* bare monoclinic HfO2(-111), surface O atom (bonded to 2 Hf, and to Si of the adsorbate; level with the adsorbate-free surface's top heavy atom) beside intact adsorbed SiH3(NiPr2), coverage 0.76 per nm²: r²SCAN on r²SCAN+rVV10 geometries (remark: at best metastable, as a reacted form is lower) Bader charge of O (ground state) -1.42 e, Bader charge of O (with the core hole, counting its charge) -0.86 e
* bare monoclinic ZrO2(-111), surface O atom (bonded to H and 2 Zr; 0.1 Å above the adsorbate-free surface's top heavy atom) beside reacted H2Se (split into HSe (on Zr) and H (on O)), coverage 0.75 per nm²: r²SCAN on r²SCAN+rVV10 geometries (remark: other products may be lower) Bader charge of O (ground state) -1.32 e, Bader charge of O (with the core hole, counting its charge) -0.82 e
* α-cristobalite SiO₂(101) surface with 4.9 single silanol groups per nm², surface O atom (bonded to H and Si, and to Al of the adsorbate; donating an H bond to O; 0.1 Å below the adsorbate-free surface's top heavy atom) beside intact adsorbed AlEt2Cl, coverage 0.61 per nm²: r²SCAN on r²SCAN+rVV10 geometries Bader charge of O (ground state) -1.55 e, Bader charge of O (with the core hole, counting its charge) -0.98 e
* hafnon (hafnium silicate), Al(Si)-P(Si), charge 0: r2SCAN meta-GGA Bader charge of O (one atom 1.8 Å from the defect's centre) -1.48 e, Bader charge of O (one atom 1.9 Å from the defect's centre) -1.42 e, Bader charge of O (mean over 2 atoms 2.0 Å from the defect's centre) -1.49 e, Bader charge of O (mean over 2 atoms 2.1 Å from the defect's centre) -1.42 e, Bader charge of Hf (mean over 2 atoms 2.8 Å from the defect's centre) 2.73 e, Bader charge of O (one atom 3.3 Å from the defect's centre) -1.48 e
* α-Al2O3 in R-3c, C on O's site next to La on Al's site, charge 0: r2SCAN meta-GGA Bader charge of O (one atom 2.8 Å from the defect's centre) -1.41 e, Bader charge of O (one atom 2.9 Å from the defect's centre) -1.59 e, Bader charge of O (one atom 3.0 Å from the defect's centre, the lower in value of 2 sorts there) -1.67 e, Bader charge of O (one atom 3.0 Å from the defect's centre, the higher in value of 2 sorts there) -1.59 e, Bader charge of O (one atom 3.1 Å from the defect's centre) -1.67 e, Bader charge of O (one atom 3.3 Å from the defect's centre) -1.68 e
* bare bixbyite In2O3(111), surface O atom (bonded to 2 In, and to N of the adsorbate; 0.1 Å below the adsorbate-free surface's top heavy atom) beside reacted NF3 (split into NO (with O from the slab, on O) and 3 × F (on In)), coverage 0.56 per nm²: r²SCAN on r²SCAN+rVV10 geometries (remark: other products may be lower) Bader charge of O (ground state) -0.83 e
* quartz-type germanium dioxide, Ti(Ge), charge 0: r2SCAN meta-GGA Bader charge of O (mean over 4 atoms 1.8 Å from the defect's centre) -1.19 e, Bader charge of Ge (mean over 4 atoms 3.2 Å from the defect's centre) 2.51 e, Bader charge of O (mean over 4 atoms 3.4 Å from the defect's centre) -1.26 e, Bader charge of O (mean over 2 atoms 3.7 Å from the defect's centre) -1.26 e, Bader charge of O (one atom 4.1 Å from the defect's centre) -1.26 e